Simulation summary

Task: estimate the rev-vdW-DF2 result for β-ZrSi (Cmcm).
Answer: phonon cutoff frequency ν_max, excluding LO–TO splitting 410 1/cm, ZPE 0.046 eV/atom and S_vib at 298 K per mole of formula units 48.2 J/(mol K)

Task: estimate the rev-vdW-DF2 result for MoO2Br2 (Cc) (remark: has imaginary modes).
Answer: phonon cutoff frequency ν_max, excluding LO–TO splitting 976 1/cm, ZPE 0.050 eV/atom and S_vib at 298 K per mole of formula units 153.5 J/(mol K)

Q: What does rev-vdW-DF2 give for C14 HfAl2?
A: The phonon cutoff frequency ν_max, excluding LO–TO splitting is 487 1/cm, the ZPE is 0.041 eV/atom and the S_vib at 298 K per mole of formula units is 83.7 J/(mol K).

Task: estimate the rev-vdW-DF2 result for hexagonal VSi2.
Answer: phonon cutoff frequency ν_max, excluding LO–TO splitting 446 1/cm, ZPE 0.055 eV/atom and S_vib at 298 K per mole of formula units 57.8 J/(mol K)

Q: What does rev-vdW-DF2 give for NiO (R-3m) (remark: open d shells are described poorly without a U)?
A: The phonon cutoff frequency ν_max, excluding LO–TO splitting is 446 1/cm, the ZPE is 0.052 eV/atom and the S_vib at 298 K per mole of formula units is 42.6 J/(mol K).

Q: What does rev-vdW-DF2 give for gamma1-Cu9Al4?
A: The phonon cutoff frequency ν_max, excluding LO–TO splitting is 341 1/cm, the ZPE is 0.034 eV/atom and the S_vib at 298 K per mole of formula units is 413.4 J/(mol K).

Q: What does rev-vdW-DF2 give for tetragonal PdO?
A: The phonon cutoff frequency ν_max, excluding LO–TO splitting is 618 1/cm, the ZPE is 0.063 eV/atom and the S_vib at 298 K per mole of formula units is 42.7 J/(mol K).

Task: estimate the rev-vdW-DF2 result for Pt2Al (Pnma, no. 62).
Answer: phonon cutoff frequency ν_max, excluding LO–TO splitting 336 1/cm, ZPE 0.030 eV/atom and S_vib at 298 K per mole of formula units 108.8 J/(mol K)

Q: What does rev-vdW-DF2 give for NiAs-type VP (P63/mmc)?
A: The phonon cutoff frequency ν_max, excluding LO–TO splitting is 426 1/cm, the ZPE is 0.054 eV/atom and the S_vib at 298 K per mole of formula units is 39.5 J/(mol K).

Q: What does rev-vdW-DF2 give for Cu4Al (P213, no. 198)?
A: The phonon cutoff frequency ν_max, excluding LO–TO splitting is 356 1/cm, the ZPE is 0.033 eV/atom and the S_vib at 298 K per mole of formula units is 164.1 J/(mol K).

Task: estimate the rev-vdW-DF2 result for IrF4 (Fdd2, no. 43) (remark: open d shells are described poorly without a U).
Answer: phonon cutoff frequency ν_max, excluding LO–TO splitting 646 1/cm, ZPE 0.056 eV/atom and S_vib at 298 K per mole of formula units 122.3 J/(mol K)

Task: estimate the rev-vdW-DF2 result for MoAl12 (Im-3).
Answer: phonon cutoff frequency ν_max, excluding LO–TO splitting 356 1/cm, ZPE 0.041 eV/atom and S_vib at 298 K per mole of formula units 338.6 J/(mol K)